First-principles data

1. Ta2Cu3Ni3 (P-6m2): MS-B86bl (remark: doubtful: it includes the strain energy of another functional's geometry) E_f -0.05 eV per atom
2. Nb2SiB (P63/mmc): BEEF-vdW E_f -0.55 eV per atom